r²SCAN gives Pd2ZrIn [P63/mmc] a V/N of 18.6 Å3/atom.

r²SCAN gives NaYVO4F [C2/m] a V/N of 13.2 Å3/atom.